DFT results

Within ωB97M-V//ωB97X-D3(BJ), the gas-phase dissociation SiH2ClBr⁻ → SiHClBr + H⁻ (remark: not checked against measurements) is found to have a D(0 K) of 3.57 eV.

Within HSE06-D3(BJ)//r2SCAN+rVV10 with a CCSD(T) cluster correction, the etch step (*Si)2SiF2 + HCl(g) → (*Si)SiClF2 + *SiH (HCl breaking the Si-Si back bond; once the site has reacted with 1 F2) on Si(100)-(2×1), with one F on each dimer atom (1.18 nm² cell) (remark: r2SCAN+rVV10 missed its lab check on barriers) is found to have a reaction barrier measured from the adsorbed initial state of 2.16 eV, a relative TS energy (separated reactants = 0) of 1.98 eV, a reverse activation energy of 2.73 eV and an overall activation energy (maximum energy increase from any state to any subsequent state) of 2.16 eV.

Within rev-vdW-DF2//r2SCAN+rVV10, H-covered Ru(0001) at a coverage of 23.8 H atoms/nm², starting from the clean surface (A = 0.76 nm² per surface cell) (remark: r2SCAN+rVV10 missed its lab check on level shifts) is found to have a work function of 4.86 eV and a ΔWF vs. unmodified surface of -0.37 eV.

RuO4 adsorbed on bare amorphous Al2O3 (1.11 nm² cell, gas at 10 Pa) was studied in transition-state theory on HSE06-D3(BJ)//r2SCAN+rVV10 (remark: not checked against measurements; one patch of a glass that a learned potential made), where its base-10 logarithm of the equilibrium fractional coverage of the intact adsorbate at 250 °C, without reactions equals -0.7.

A Si atom (in C3H9Si; bonded to 3 C, and to 3 W of the surface) of reacted SiMe3Cl (split into C3H9Si (on W) and Cl (on W)) on adsorbate-free W(110) (0.88 nm⁻² coverage) was studied in PBEsol ΔSCF on r2SCAN+rVV10 geometries (remark: not checked against measurements; other products may be lower), where its Si 2p3/2 core-electron binding energy shift (ΔCEBE) from Si attached to 3 C and one Cl in an isolated Si(CH3)3Cl molecule after adding the work function of the surface without adsorbate equals -2.03 eV.

Within r2SCAN-D4//rev-vdW-DF2, solid Ti(C8H16O2S)2 (C8H16O2S has SMILES CC(C)([O-])CSCC(C)(C)[O-]) (molecular crystal, space group C2/c, Z = 2 in the primitive cell) (remark: the same calculation in rev-vdW-DF2 missed its lab check on differences between like compounds) is found to have an E_sub (no ZPE or thermal corrections) of 120.8 kJ mol⁻¹, an estimated sublimation enthalpy ΔH_sub at 298 K (static ΔE_sub − 2RT) of 115.8 kJ mol⁻¹ and a dispersion component (D4) of the static energy of sublimation of 82.5 kJ mol⁻¹.

Aniline adsorbed on amorphous HfO₂ with 6.7 OH/nm² (slab cell with a surface area of 1.19 nm²) was studied in transition-state theory on HSE06-D3(BJ)//r2SCAN+rVV10 (remark: not checked against measurements; one patch of a glass that a learned potential made), where its kB T² d ln k_des/dT for molecular desorption at 250 °C equals 1.41 eV, its 150 °C rate constant for desorption as the intact molecule, as log10(k/s⁻¹) equals 1.4, its 250 °C rate constant for desorption as the intact molecule, as log10(k/s⁻¹) equals 4.7, its 350 °C rate constant for desorption as the intact molecule, as log10(k/s⁻¹) equals 6.9 and its 450 °C rate constant for desorption as the intact molecule, as log10(k/s⁻¹) equals 8.4.

An O atom (neighbours Ga at 1.84 Å (which has 4 O), Zn at 2.00 Å (4 O), In at 2.11 Å (5 O)) in a-InGaZnO₄ cooled at a rate of 270 × 10¹² K/s (no defects, quench #1) was studied in r2SCAN ΔSCF (remark: not checked against measurements; a learned potential made the glass), where its O 1s core-level binding energy shift relative to the O average in the defect-free film equals -0.39 eV.

Within DFT (r2SCAN), interstitial F at the Σ3 (112)[1-10] symmetric tilt grain boundary in NiAl with the CsCl structure (A = 0.80 nm² per solute) (remark: not checked against measurements) is found to have a Rice-Wang change in work of separation per solute atom, solute at its most stable site on either fracture surface (negative if embrittling) of -3.86 eV, a change in work of separation per unit area (solute at its most stable site on either fracture surface) of -0.77 J/m² and an E(solute at its most stable site on either fracture surface) − E(solute on an interstitial site in bulk NiAl) of -4.72 eV.

The Cl–H complex (Cl_{C}–Hᵢ) in 4H-SiC (4H polytype, charge -1, C1 but nearly Cs symmetry, local vibrational mode: the 2nd highest of 3) was studied in HSE06 at r2SCAN's lattice, where its harmonic wavenumber equals 1443 cm⁻¹.

the gas-phase reaction RuO4 + Si(OH)(CH3)(OSiH3)2 → RuO3(OSi(CH3)(OSiH3)2)(OH) (second reactant: a molecular model of a silanol beside a methyl; surface modeled: a low-k organosilicate) was studied in PBE0-D3(BJ)//ωB97X-D3(BJ) (remark: not checked against measurements), where its activation enthalpy at 298 K relative to the separated reactants on the singlet surface equals 108.9 kJ mol⁻¹.

Within DFT (r2SCAN), the B–H complex (B_{Ga}–Hᵢ) in GaN (defect charge of +1) (remark: such values missed their lab check, which had only other elements) is found to have an initial-state Ga 2p core-level binding energy shift relative to the pristine crystal, averaged over 3 atoms at 3.0 Å from the defect center (lower value of 2 inequivalent site types at that distance) of 0.35 eV, a Ga 2p BE shift vs. defect-free bulk in the initial-state approximation (single atom 3.0 Å from the defect centre, higher-valued of 2 environments at this distance) of 0.75 eV, a Ga 2p ΔBE (initial state, defective minus perfect crystal, 3-atom average at 3.1 Å from the defect center) of 0.59 eV, a Ga 2p ΔBE (initial state, defective minus perfect crystal, 2-atom average at 3.4 Å from the defect center) of 0.49 eV and a Ga 2p ΔBE (initial state, defective minus perfect crystal, 2-atom average at 3.5 Å from the defect center) of 0.58 eV.

the elementary step CCN* + * → C2* + N* on NiSi₂(111) with Si termination was studied in optB88-vdW//rev-vdW-DF2 (remark: the same calculation in rev-vdW-DF2 missed its lab check; the surface itself rearranges; a much lower path may exist), where its intrinsic activation energy of the surface step, from the adsorbed reactant equals 1.99 eV.

Within r2SCAN + T-matrix and Boltzmann transport, Al on the Zr site in monoclinic ZrO₂ (P2₁/c, No. 14) (q = -1, defect density 1×10²⁰ cm⁻³, without phonon-carrier scattering, orientational average) (remark: this method missed its lab check on dopants that give free carriers; the defect's scattering is probably a little low; the host's anharmonic force constants fit less well than usual) is found to have a relative lowering of the 300 K lattice thermal conductivity of 12 % and an additional thermal resistivity at 300 K of 13 m K/kW.

A Ga atom (bonded to 4 O at 1.86 to 1.93 Å; 2.0 Å from the defect's centre; 0.9 Å into the amorphous Al2O3 from the interface) at an O vacancy with added 2 H (charge +2; 0.9 Å into the amorphous InGa3Zn2O8 from the interface) in a stack of a-Al₂O₃/a-InGa₃Zn₂O₈ stack was studied in hybrid DFT (HSE06) (remark: one small model of the interface; includes a wider rearrangement of the stack), where its q_Ga (IAO, ground state) equals 1.15 e.

a freestanding (100)-oriented film of GeO₂ in the α-PbO₂ structure (Pbcn, 4 cation layers thick) (indices based on a 4.3 × 5.3 × 4.8 Å unit cell, bare surfaces) was studied in one-shot HSE06 on r2SCAN+rVV10 orbitals and geometries (remark: not checked against measurements), where its surface energy γ (mean of both faces) equals 1.64 J/m², its ΔE vs. bulk rutile (P42/mnm) equals 765.2 meV per cation and its total energy of the uncleaved crystal relative to that of bulk rutile (space group P42/mnm) equals 115 meV per cation.

Within PBE0-D3(BJ)//ωB97X-D3(BJ), the gas-phase dissociative electron attachment e⁻ + ZrF3Cl → ZrF3⁻ + Cl (remark: not checked against measurements) is found to have a thermodynamic energy threshold E_thr at 0 K of 4.14 eV.

a perovskite cell of 8 SrTiO₃ units with 4 of its strontium atoms replaced by barium (one quasi-random cell, (001) film clamped to the lattice of SrMoO3, space group Cc, pseudocubic axes a ≤ b) was studied in PBEsol on r2SCAN+rVV10 geometries (remark: this method missed its lab check; for one orientation of the dopants), where its clamped-ion permittivity ε∞,a equals 6.04, its b-axis optical permittivity equals 6.04 and its high-frequency dielectric constant along c equals 6.25.

Within transition-state theory on r2SCAN+rVV10, trimethoxy(phenyl)silane adsorbed on amorphous Si₃N₄ with surface densities of 4.3 NH₂ and 4.3 NH per nm² (1.16 nm² supercell, gas pressure 10 Pa) (remark: not checked against measurements; one patch of a glass that a learned potential made; the reference surface relaxed to a lower form; the slab has a lower form) is found to have a base-10 logarithm of the equilibrium fractional coverage of the intact adsorbate at 250 °C, without reactions of -5.9.

the gas-phase formation of SiH₂ClOCH₃ and HCl from SiH₂Cl₂ and CH₃OH by protonolysis was studied in ωB97X-D3(BJ), where its length of the reacting Si–Cl bond in the first reactant equals 2.04 Å, its MBO of the reacting Si–Cl bond in reactant 1 equals 1.18, its Hirshfeld charge of Si in the first reactant equals 0.35 e, its length of the hydrogen–oxygen bond that reacts in the second reactant equals 0.96 Å and its Mayer bond index for the H-O bond that reacts in the second reactant equals 0.98.

Within r2SCAN+rVV10, the ligand transfer F* + Al(CH3)3 → CH3* + AlF(CH3)2, which hands CH3 to a top Hf atom (originally bonded to 6 F) on a-HfF₄ (A = 1.39 nm² per surface cell) (remark: this method missed its lab check on barriers; a higher saddle may lie on the way; a lower path may exist; one site of one small amorphous model) is found to have a reaction barrier with respect to the adsorbed reactant of 0.04 eV, a transition-state energy vs. reactants at infinite separation of -1.45 eV, a reverse activation energy from the adsorbed products of 0.18 eV and an overall barrier height with desorption, max(Ej − Ei) for state j after state i of 1.85 eV.

Within ωB97X-D3(BJ), gaseous SiCl2(OtBu)⁻ (singlet, anion of: (tert-butoxo)dichlorosilicon) is found to have a Si(center)–Cl(ligand) distance of 2.257 Å, a distance between the silicon and oxygen atoms of 1.677 Å, a θ_Cl-Si-Cl of 95 deg and an angle between the Si–Cl and Si–O bonds of 101 deg.

the gas-phase reaction Ag(NEt2) → Ag + NEt2 was studied in a collision-limit estimate on PBE0-D3(BJ) (remark: not checked against measurements), where its log10 of an upper bound on the high-pressure rate constant in s⁻¹ at 200 °C equals 4.0, its log10 of an upper bound on the high-pressure rate constant in s⁻¹ at 300 °C equals 6.1 and its log10 of an upper bound on the high-pressure rate constant in s⁻¹ at 400 °C equals 7.6.

One impact of a neutral 6.8 eV Xe atom on clean (111) surface of platinum (approach at 45° from perpendicular, extrapolated incoming path passing two first-layer Pt atoms at 1.31 and 1.61 Å, target temperature 0 K, depth increasing inward from the highest host atom) was studied in r2SCAN molecular dynamics (remark: one trajectory, not a mean), where its potential energy gained by the system at time 129.2 fs equals 2.62 eV, its potential energy gained by the system at time 135 fs equals 2.60 eV, its potential energy gained by the system at time 191.3 fs equals 1.64 eV, its potential energy gained by the system at time 243.1 fs equals 1.68 eV, its potential energy gained by the system at time 294.7 fs equals 1.37 eV and its potential energy gained by the system at time 346.7 fs equals 0.90 eV.

gaseous ZrCl2(NEtMe)⁻ (singlet, anion of: dichloro(ethylmethylamido)zirconium) was studied in ωB97X-D3(BJ), where its zero point energy (ZPE) equals 3.043 eV.

The reaction [C5H4N]* + Mo(PhEt)2 → [C5H4N]Mo(PhEt)* + PhEt (Mo(PhEt)2 = bis(ethylbenzene)molybdenum) at a full inhibitor layer of pyridine (bound by pyridine → C5H4N* + ½ H2; 4.6 per nm²) on clean molybdenum (110) surface (1.54 nm² supercell, gas pressure 10 Pa) was studied in transition-state theory on rev-vdW-DF2//r2SCAN+rVV10 (remark: not checked against measurements; a structure isn't fully relaxed; from a constrained structure, not a true saddle; with estimated vibrations), where its log10 of the first-order rate constant for reaction of the adsorbed species, in s⁻¹, at 250 °C equals -15.2.

wurtzite Zn₀.₆₇Mg₀.₃₃O doped with Al (4.17% of cation sites), charge-compensated by cation vacancies (2.08% of cation sites) (0 GPa, Zn₂₉Mg₁₆Al₂O₄₈ quasirandom supercell, single configuration) was studied in r2SCAN+rVV10, where its effective coordination of Zn atoms equals 4.0, its d_mean(Zn), bond length equals 1.969 Å, its effective coordination of Mg atoms equals 4.0, its d_mean(Mg), bond length equals 1.960 Å, its effective coordination of Al atoms equals 4.0 and its d_mean(Al), bond length equals 1.784 Å.

Within r2SCAN+rVV10, one Co adatom on freestanding perfect 1H-WSe₂ monolayer with the in-plane lattice expanded by 6% biaxially (at the global energy minimum) is found to have a distance from the sheet's mid-plane of 0.64 Å, a QB(Co) of 0.13 e, a Hirshfeld spin moment of Co of 1.02 μ_B, a net spin magnetization of 1 μ_B, a shortest Co-W distance of 2.36 Å and a shortest Co-Se distance of 2.37 Å.

Within PBE0-D3(BJ)//ωB97X-D3(BJ), the gas-phase dissociative electron attachment e⁻ + ZrCl2(NMe2) → ZrCl2⁻ + NMe2 (remark: not checked against measurements) is found to have a thermodynamic energy threshold E_thr at 0 K of 2.75 eV.

gaseous SrH2⁻ (doublet, anion of: strontium dihydride) was studied in ωB97X-D3(BJ), where its ω_harm (mode 1 of 3, numbered by increasing wavenumber) equals 396 cm⁻¹, its ω_harm (mode 2 of 3, numbered by increasing wavenumber) equals 990 cm⁻¹ and its ω_harm (mode 3 of 3, numbered by increasing wavenumber) equals 1031 cm⁻¹.

Within a collision-limit estimate on ωB97M-V//PBE0-D3(BJ), the gas-phase reaction SeHMe → SeMe + H (remark: not checked against measurements) is found to have a log10 of an upper bound on the high-pressure rate constant in s⁻¹ at 200 °C of -18.2, a log10 of an upper bound on the high-pressure rate constant in s⁻¹ at 300 °C of -12.3 and a log10 of an upper bound on the high-pressure rate constant in s⁻¹ at 400 °C of -8.0.

Within scalar-relativistic r2SCAN, an isolated neutral Li–Cd atom pair (sign convention: + for a positive Cd end, state: lowest found) is found to have a dipole moment with the atoms 2.4 Å apart of -0.81 D and a dipole moment with the atoms 2.6 Å apart of -0.96 D.